gas-phase dissociation TiMeCl⁺ → TiMe + Cl⁺
functional: ωB97M-V//ωB97X-D3(BJ)
remark: not checked against measurements
D(0 K): 10.61 eV

gas-phase reaction AlH2(CH3CH(CH3)O) → AlH3 + CH3C(CH3)O
functional: ωB97M(2)//PBE0-D3(BJ)
remark: the same calculation in ωB97M-V missed its lab check on main-group barriers; the saddle lies below the separated products
ΔH‡_298 (single step): 131.6 kJ/mol

the second intermediate in the aqueous cleavage of the Al-O bond of Al(OH)2(H2O)-OSi(OH)3 (a cluster model of a silicate of Al) by HF with H3O⁺, 3 further explicit waters, etchant at 1 mol/L, its parts already together, a path on which the metal first binds the new group; at this point: with the bond whole and a new group other than water on the metal
functional: ωB97M-V/SMD//B3LYP-D4
Al-O Wiberg bond order (bond to the leaving group): 0.33
charge of the central Al in Knizia's intrinsic atomic orbital scheme: 1.50 e
q$_{IAO}$(leaving O): -0.86 e
Wiberg bond index (WBI) for the new Al-F bond: 0.46

ionizing collision of an electron with a free ScF molecule yielding Sc + F⁺ + 2e
functional: ωB97M-V//ωB97X-D3(BJ)
remark: not checked against measurements; spin-contaminated
0 K thermochemical threshold energy: 23.53 eV

Σ9 (552)/(-1-12)[1-10] asymmetric tilt grain boundary in CsCl-type RuAl
functional: r²SCAN
remark: not checked against measurements
interfacial work of separation: 3.80 J m-2

(Ga, Gd)-codoped w-AlN with Ga on 8.33% and Gd on 8.33% of cation sites, stress-free, one quasi-random Al40Ga4Gd4N48 cell
functional: r²SCAN
remark: the same calculation in r2SCAN+rVV10 missed its lab check
k_t²: 6.3 %

Ga-Zn-O in the amorphous phase (Ga:Zn at. ratio 5:1), O vacancy (charge +1; the missing O was bonded to 3 Ga; nearest metals Ga at 1.6 Å, Ga at 2.3 Å, Ga at 2.5 Å, Ga at 2.9 Å and Ga at 3.3 Å)
functional: HSE06
remark: not checked against measurements; a learned potential made the glass; it may ionize in a larger cell
energy above the average of the two neighbouring charge states (positive values indicate a form that is never stable): 0.37 eV

TiO$_2$ rutile with mixed substitutional and interstitial Ga doping (3 Ti-site Ga and 1 Ga_i per 12 f.u.), lowest arrangement found, stress-free, space group P1
functional: r2SCAN+rVV10
remark: not checked against measurements; the rutile cell can't hold a distortion that may lower it
relative contribution of O orbitals to the VB edge: 0.98
normalised weight w_Ti at the conduction band edge: 0.94
normalised weight w_O at the conduction band edge: 0.05